DFT results

We ran r2SCAN on a Ga atom (bonded to 4 O; to 5 O without the defect; 2.46 Å from the defect) at an O vacancy holding one H (charge -1; as H on metal; the missing O was bonded to 2 Ga and 2 Zn; nearest metals Ga at 1.6 Å, Zn at 1.7 Å, Zn at 2.0 Å, Ga at 2.5 Å and Zn at 3.4 Å) in amorphous InGaZnO4 (cooled at 3 K/ps) (remark: not checked against measurements; a learned potential made the glass; it may ionize in a larger cell; metals trap two of the electrons, and in HSE06 such forms are almost never as stable as charge +1; without the cell's charged background, about 0.2 eV higher per unit of positive charge; with the core hole its sign may differ) and found that its initial-state ΔBE(Ga 1s) vs. the Ga mean in the defect-free film is 0.16 eV and its change in the atom's initial-state Ga 1s binding energy on introducing the defect is 0.23 eV.
We ran LAK on r²SCAN geometries on an O atom (bonded to 3 In; to 3 In and 1 Zn without the defect; 3.95 Å from the defect) at interstitial H (charge -1; as a hydroxyl; nearest metals Zn at 2.3 Å, Zn at 2.4 Å, Zn at 2.4 Å, In at 2.7 Å and Zn at 2.8 Å) in amorphous In-Zn mixed oxide with a molar In-to-Zn ratio of 1:3 (remark: such values missed their lab check; a learned potential made the glass; it may ionize in a larger cell; metals trap two of the electrons, and in HSE06 such forms are almost never as stable as charge +1; includes a lasting rearrangement of the glass) and found that its electric quadrupole coupling constant C_Q of the O-17 nucleus is -2.65 MHz.
We ran PBEsol ΔSCF on r²SCAN+rVV10 geometries on a C atom (bonded to H and 2 C; C-C 1.38 to 1.48 Å) of intact adsorbed Pt(MeCp)Me3 on pristine p(2×2)-reconstructed Ge(100) with buckled dimers (areal coverage of 0.78 per square nanometer) (remark: not checked against measurements; partly dissociated, with a bond stretched by over 18%; at best metastable, as a reacted form is lower; less sure, as electrons probably drifted into a level that the hole pulls down) and found that its core-level C 1s binding-energy shift (relative to C bonded to H, 2 C and Pt in gaseous Pt(MeCp)Me3, 1.41, 1.43 and 2.33 Å from its heavy neighbours) is -1.12 eV.
We ran PBEsol on HSE06 geometries on the Si$_{\mathrm{C}}$–N$_{\mathrm{C}}$ complex in cubic diamond (C) (charge 0, spin 1/2, about Cs symmetry, nucleus: C with 4 C at 1.53 to 1.54 Å, 3.72 Å from the atom with the most spin, mean of 2 alike) and found that its ¹³C isotropic hyperfine parameter a$_{iso}$ is 14.5 MHz, its b(¹³C) (where A∥ = a + 2b) is 1.18 MHz and its net unpaired spin inside the atomic Voronoi polyhedron is 0.011 electrons.
When AlClI$_{2}$* dissociation to AlI$_{2}$* + Cl* on the Al/Co termination of CoAl(110), Cl-precovered at 6.6 nm⁻² (A = 0.91 nm²) is calculated with RPBE//rev-vdW-DF2 (remark: the program warned about an electronic state; the layer rearranges into a higher form than its reference, and a lower one may exist; no saddle was found on the path), the shift in the gas-referenced energy maximum of the proposed path relative to the clean surface is 2.44 eV.
When W(CH$_{3}$)$_{6}$ + SiH$_{2}$Cl$_{2}$ → W(CH$_{3}$)$_{5}$Cl + SiH$_{2}$ClCH$_{3}$ (gas-phase ligand exchange) is calculated with transition-state theory with Eckart tunneling on PW6B95-D3(BJ)//ωB97X-D3(BJ) (remark: not checked against measurements), the log10 of the high-pressure-limit rate constant (cm³ molecule⁻¹ s⁻¹) at 100 °C is -34.0, the log10 of the high-pressure-limit rate constant (cm³ molecule⁻¹ s⁻¹) at 200 °C is -30.3, the log10 of the high-pressure-limit rate constant (cm³ molecule⁻¹ s⁻¹) at 300 °C is -27.8 and the log10 of the high-pressure-limit rate constant (cm³ molecule⁻¹ s⁻¹) at 400 °C is -26.0.
We ran r2SCAN on the Vac$_{\mathrm{Cd}}$–F$_{\mathrm{Te}}$ complex in zincblende CdTe (charge +1, atom: Cd with 1 F at 2.20 Å and 3 Te at 2.80 to 2.92 Å, 2.2 Å from the defect) and found that its QTAIM atomic charge of Cd in the ground state is 0.82 e and its shift in the QTAIM atomic charge of Cd from its value in the defect-free crystal is 0.22 e.
When PtSi (space group #62) (MnP-type phase, cell edges b < a < c, stretched along [100] with zero transverse and shear stresses) is calculated with RPBE (remark: in r2SCAN the structure is unstable, or nearly so, even before it's strained), the tensile Cauchy stress σ at a strain of 15% is 8.36 GPa and the tensile Cauchy stress σ at a strain of 17.5% is 8.19 GPa.
We ran r²SCAN on HSE06 geometries on the H$_{\mathrm{i}}$–N$_{\mathrm{O}}$ complex in periclase (MgO) (charge -1, spin 1/2, about Cs symmetry, nucleus: O with 1 H at 1.91 Å and 6 Mg at 2.02 to 2.26 Å, 1.91 Å from the atom with the most spin, mean of 2 alike) (remark: this charge is never the stable one; in a test radical the isotropic part was over 25% off the all-electron value) and found that its isotropic ¹⁷O HFCC is -96.9 MHz and its anisotropic part b of the ¹⁷O hyperfine interaction (A∥ = a$_{iso}$ + 2b) is -21.1 MHz.
We ran LAK on r²SCAN geometries on an In atom (bonded to 6 O; 2.44 Å from the defect) at interstitial H (charge +1; as a hydroxyl; nearest metals Ga at 2.3 Å, In at 2.4 Å, Ga at 2.6 Å, In at 3.0 Å and In at 3.4 Å) in amorphous In-Ga mixed oxide with a molar In-to-Ga ratio of 2:1 (remark: such values missed their lab check, which had only other elements; a learned potential made the glass) and found that its ¹¹⁵In C_Q is -264 MHz.
When an O atom (neighbours Ga at 1.86 Å (which has 5 O), In at 2.10 Å (6 O), In at 2.12 Å (6 O)) in amorphous In-Ga-Zn oxide (In:Ga:Zn = 3:2:1) (defect-free, quenched sample 7, 1 eV broadening, energy scale calibrated to ZnO's measured peak) is calculated with LAK with a full core hole on r²SCAN geometries (remark: not checked against measurements; a learned potential made the glass), the O K-edge absorption cross section at the 1st of 2 peaks is 0.93 Mb and the O K-edge XAS peak cross-section (peak 2 of 2) is 0.68 Mb.
When the point defect Rh$_{\mathrm{Hf}}$ in ordered Hf$_{0.5}$Zr$_{0.5}$O$_{2}$ (space group #7) (polar orthorhombic phase, Hf and Zr in alternate (001) planes, charge -2, spin 1/2, about C1 symmetry, nucleus: Hf with 7 O at 2.07 to 2.24 Å, 3.55 Å from the atom with the most spin) is calculated with r²SCAN on HSE06 geometries, the net unpaired spin inside the atomic Voronoi polyhedron is 0.000 electrons.
When Re on Si's site in α-quartz SiO2 (space group P3221) (charge 0, spin 1/2, about C2 symmetry, nucleus: O with 2 Si at 1.61 Å, 3.89 Å from the atom with the most spin, mean of 2 alike) is calculated with DD-PBE0 on HSE06 geometries, the isotropic ¹⁷O HFCC is -0.41 MHz, the anisotropic part b of the ¹⁷O hyperfine interaction (A∥ = a$_{iso}$ + 2b) is -0.27 MHz, the quadrupolar coupling constant χ of oxygen-17 is -5.58 MHz and the net unpaired spin inside the atomic Voronoi polyhedron is 0.001 electrons.
When an N atom (bonded to 2 C and Si, and to Cu of the surface; one of 2 alike) of intact adsorbed SiMe2(NMe2)2 on bare Cu(100) (coverage 0.99 per nm²) is calculated with PBEsol ΔSCF on r²SCAN+rVV10 geometries (remark: its lab check passed, but had no case like this; the hole is probably overscreened in this small cell), the N 1s core-level binding energy (CLBE, Fermi-level reference, aligned to one measured peak) is 399.69 eV.
When the H$_{\mathrm{i}}$–Hf$_{\mathrm{Al}}$ complex in corundum (Al$_{2}$O$_{3}$) (global-minimum configuration found for each charge state) is calculated with HSE06 (remark: the supercell may bias an open shell's anisotropy; not checked against measurements), the lowest principal value of the elastic dipole tensor for q = -1, E$_{F}$ = E$_{VBM}$ (positive = expansive) is 10.4 eV, the intermediate principal value of the elastic dipole tensor (positive = expansive) for charge state -1, Fermi level at the VBM is 30.2 eV and the largest elastic dipole eigenvalue at charge -1, Fermi energy at the valence-band maximum (positive if the lattice expands) is 33.7 eV.
We ran r2SCAN on HfC (111) (space group #225) (16.1 Å slab cleaved between layers 1.34 Å apart to expose Hf and C on opposite faces, positions optimized in the 1×1 cell, carbon lying 1.15 Å below the highest atom of the hafnium face) (remark: r2SCAN probably overstates the clean faces' magnetism; may depend on the slab's thickness) and found that its outward relaxation relative to the bulk-terminated position is 0.06 angstrom, its magnitude of the lateral shift from the unrelaxed bulk position is 0.00 angstrom, its Bader charge is -2.15 e, its closest C-Hf contact is 2.217 angstrom and its magnetic moment on the atom is 0.00 μB.